ωB97X-D3(BJ) predicts that the gas-phase reaction MoOCl4 + B(OH)(OSiH3)2 → Mo(OB(OSiH3)2)(OH)Cl4 (second reactant: a molecular model of boron's hydroxyl; surface modeled: silica) has a Hirshfeld (stockholder) charge of molybdenum in the product of 0.86 e.